According to B2GP-PLYP-D3(BJ)//ωB97X-D3(BJ), gaseous SnCl3(OEt) (name: trichloro(ethoxo)tin) (remark: not checked against measurements) has an ionisation energy (vertical) of 10.76 eV, an electron affinity (vertical) of 0.90 eV, an adiabatic electron affinity (AEA) of 2.22 eV and an anion vertical detachment energy of 3.48 eV.
At the HISS level, one F atom replacing one O atom in a-InGaZnO4 (EF = E_CBM, μ referenced to ½F2 and ½O2) (remark: a learned potential made the glass; not checked against measurements; some sites trap no further electrons) shows a site-to-site variation (standard deviation) of ΔHf for the defect with charge +1 of 0.35 eV.
At the scalar-relativistic r2SCAN level, an isolated pair of neutral Zr and La atoms (lowest electronic state found, spin-unrestricted) shows a number of unpaired electrons (nα − nβ) at r = 0.8 Å of 1, a number of unpaired electrons (nα − nβ) at r = 0.9 Å of 1, a number of unpaired electrons (nα − nβ) at r = 1 Å of 1, a number of unpaired electrons (nα − nβ) at r = 1.1 Å of 1, a number of unpaired electrons (nα − nβ) at r = 1.2 Å of 3 and a number of unpaired electrons (nα − nβ) at r = 1.3 Å of 3.
At the transition-state theory on optB88-vdW//r2SCAN+rVV10 level, HfCl4 adsorbed on a full inhibitor layer of CF3COOH (bound by CF3COOH + OH* → C2O2F3* + H2O; 3.4 per nm²) on a-SiO2 (4.1 OH/nm²) (1.45 nm² surface unit cell) (remark: not checked against measurements; one patch of a glass that a learned potential made; the slab has a lower form; with estimated vibrations) shows an Arrhenius parameter Ea of molecular desorption at 250 °C of 0.74 eV, a base-10 logarithm of the rate constant for desorption of the intact molecule in s⁻¹ at 150 °C of 9.1, a base-10 logarithm of the rate constant for desorption of the intact molecule in s⁻¹ at 250 °C of 10.8 and a base-10 logarithm of the rate constant for desorption of the intact molecule in s⁻¹ at 350 °C of 11.9.
At the r2SCAN-D4//ωB97X-D3(BJ) level, the gas-phase dissociative electron attachment e⁻ + GaH(OH) → GaH + OH⁻ (remark: not checked against measurements) shows a thermochemical onset at 0 K of 1.48 eV.
At the ωB97M-V//ωB97X-D3(BJ) level, gaseous Zn(SMe)⁺ (cation of: (methanethiolato)zinc) shows a ground state multiplicity M of 1.
At the ωB97M-V//ωB97X-D3(BJ) level, the gas-phase DEA reaction CoBr(CO)2 + e⁻ → Co(CO)2⁻ + Br (remark: not checked against measurements; a ground state's spin is unsure; spin-contaminated) shows a thermochemical onset at 0 K of 2.66 eV.
According to RPBE on r2SCAN geometries, the (112) coherent twin boundary in Ta [Im-3m] (laterally shifted from the ideal geometry, 3% out-of-plane compression, constant-stress work term included) (remark: not checked against measurements) has a fault energy per unit area of 273 mJ/m².
At the transition-state theory on HSE06-D3(BJ)//r2SCAN+rVV10 level, the reaction CoCp(CO)2 → Co(C5H5)(CO)* + CO (CoCp(CO)2 = dicarbonyl(cyclopentadienyl)cobalt) on Cu2O(100) slab with 5.6 bridge-bonded OH per nm² (native Cu oxide model) (in-plane cell area 1.43 nm², pressure of the gas 10 Pa) (remark: r2SCAN+rVV10 missed its lab check on sticking probabilities; a structure isn't fully relaxed) shows a kB T² d ln k/dT for the reaction from the adsorbed state at 250 °C of 1.37 eV, a log k (base 10, k in s⁻¹) for the surface reaction from the adsorbed state at 250 °C of -1.2, a log10 of the reverse rate constant in s⁻¹ at 250 °C of 10.5 and a log10 of the fraction of impinging molecules that react at 250 °C of -11.2.
At the PBEsol (partly with r2SCAN force constants) + T-matrix and Boltzmann transport level, the point defect Y_Si in β-SiC (-1 charge state, 1 × 10²⁰ defects per cm³, excluding phonon scattering by free carriers) (remark: the same calculation in r2SCAN missed its lab check on dopants that give free carriers; the defect's scattering is probably a little low; from a small supercell, whose images affect the defect strongly) shows a mean phonon-defect scattering rate at 2 THz (force-constant perturbation only) of 0.47 ns⁻¹, a mean phonon-defect scattering rate at 3 THz (force-constant perturbation only) of 3.0 ns⁻¹, a mean phonon-defect scattering rate at 4 THz (force-constant perturbation only) of 16 ns⁻¹, a mean phonon-defect scattering rate at 6 THz (force-constant perturbation only) of 270 ns⁻¹, a mean phonon-defect scattering rate at 8 THz (force-constant perturbation only) of 130 ns⁻¹ and a mean phonon-defect scattering rate at 12 THz (force-constant perturbation only) of 35 ns⁻¹.
At the ωB97M-V//ωB97X-D3(BJ) level, the gas-phase formation of MoClF4 and SiH2ClF from MoF5 and SiH2Cl2 via ligand exchange shows an Eckart transmission coefficient for the highest-energy transition state at 100 °C of 1, an Eckart transmission coefficient for the highest-energy transition state at 200 °C of 1, an Eckart transmission coefficient for the highest-energy transition state at 300 °C of 1 and an Eckart transmission coefficient for the highest-energy transition state at 400 °C of 1.
According to PBEsol on r2SCAN geometries, Ag solute in N1 Nb2 [P-31m] (Δμi ≤ 0 and vacancy E_f ≥ 0 as the only bounds on the rich limits, no limits from other compounds) (remark: not checked against measurements) has a Q_int (equilibrium, Nb-rich, from the most stable site) of 4.66 eV and a Q_int (equilibrium, N-rich, from the most stable site) of 6.27 eV.
At the r2SCAN+rVV10 level, wurtzite AlN with La on 16.7% of the cation sites ((0001) film at -1% biaxial strain, one quasi-random Al40La8N48 cell) (remark: this method missed its lab check) shows a kt2 (electromechanical coupling) of 2.7 %.
According to r2SCAN + transition-state theory with r2SCAN vibrations, Al1 Rh1 [Pm-3m] (at stoichiometry) (remark: this method missed its lab check on diffusion in compounds; a lower path may exist) has an Ea of the net-transport (non-tracer) diffusivity of Al at 300 °C of 3.05 eV, a log10 D_Al (cm²/s) at 100 °C, net transport, not tracer of -43.6, a log10 D_Al (cm²/s) at 300 °C, net transport, not tracer of -29.2, a log10 D_Al (cm²/s) at 400 °C, net transport, not tracer of -25.2, a pre-exponential factor of the net-transport (not tracer) diffusion coefficient of Al of 0.004 cm²/s and an activation volume for net-transport (non-tracer) diffusion of Al of 1.12 atomic volumes.
According to ωB97X-D3(BJ), gaseous Fe(CO) (name: carbonyliron) (remark: a ground state's spin is unsure; the neutral has a lower form) has a Fe–C distance of 1.887 Å.
At the PBE0-D3(BJ)//ωB97X-D3(BJ) level, the gas-phase dissociative electron attachment e⁻ + Ti(SiMe3)Cl3 → TiCl3⁻ + SiMe3 (remark: not checked against measurements) shows a thermochemical onset at 0 K of -0.21 eV.
According to HSE06 ΔSCF on r2SCAN+rVV10 geometries, a C atom (in C10H24MoN3; bonded to N and 3 C; one of 2 alike) of the adsorbed product of the step N-H* + Mo(NtBu)2(NMe2)2 → N-Mo(NtBu)2(NMe2)* + HNMe2 on β-Si3N4(0001) surface with 6.0 NH2 and 6.0 NH groups per nm² (adsorbed at a surface density of 0.67 × 10¹⁴ per cm²) (remark: not checked against measurements; the product may have lower forms) has a core-level C 1s binding-energy shift (relative to C bonded to N and 3 C in gaseous Mo(NtBu)2(NMe2)2) of -0.78 eV.
At the PBE0-D3(BJ)//ωB97X-D3(BJ) level, the gas-phase dissociation GaMe2(AsH3) → GaMe(AsH3) + CH3 (remark: not checked against measurements) shows a bond dissociation energy at 0 K of 1.59 eV.
At the ωB97M-V//ωB97X-D3(BJ) level, the SiH3⁺ + NSi2H6 dissociation channel of isolated SiH3(NSi2H6)⁺ (remark: not checked against measurements) shows a dissociation energy D_0 of 3.51 eV.
According to r2SCAN on r2SCAN+rVV10 geometries, the reaction Hf-O + NH3 → Hf-NH2 + H-O of one molecule with one Hf-O bond in a-HfSiO4 (one site chosen for a low-lying TS, d(Hf–O) = 1.93 Å, ∠Hf–O–Hf = 144°, 6 O on the attacked Hf, 2 Hf on the leaving O) (remark: barely checked against measurements; a learned potential made the glass; other bonds change too; probably about 0.2 eV too low, to judge by coupled cluster on molecules; the search is unsure in glasses with a metal; the attacked bond doesn't fully break) has a transition-state energy relative to the gas-phase molecule and pristine glass of 0.01 eV.
According to optB88-vdW//rev-vdW-DF2, OH* dissociation to H* and O* on the Ir(111) surface (remark: not checked against measurements) has a ΔE_rxn (species adsorbed separately) of -0.25 eV.
At the rev-vdW-DF2 level, CH3N(CH)CH3 adsorbed on Ni-terminated δ-Ni2Si(100) (axes b < a < c) shows a minimum adsorbate–surface C–Ni distance of 1.85 Å and a longest intra-adsorbate C-N bond length of 1.46 Å.
At the transition-state theory on HSE06-D3(BJ)//r2SCAN+rVV10 level, the reaction [C3H4F3S]* + MoO2Cl2 → Cl* + [C3H4F3S]MoO2Cl at a full inhibitor layer of CF3C2H4SH (bound by CF3C2H4SH + OH* → C3H4SF3* + H2O; 2.7 per nm²) on a-Al2O3 (7.2 OH/nm²) (in-plane cell area 1.11 nm², pressure of the gas 10 Pa) (remark: not checked against measurements; no saddle was found; one patch of a glass that a learned potential made; the products lie above the transition state; the slab has a lower form; with estimated vibrations) shows a base-10 logarithm of the per-site net rate in s⁻¹ at 250 °C, assuming no competing reactions of 4.2, a base-10 logarithm of the per-site net rate in s⁻¹ at 400 °C, assuming no competing reactions of 4.2 and a base-10 logarithm of the per-site net rate in s⁻¹ at 550 °C, assuming no competing reactions of 4.1.
At the HSE06 level, Cu1 Hf4 P1 [P4/mcc] (r²SCAN geometry) shows a vF (Fermi-surface average) of 4.15 ×10⁵ m/s.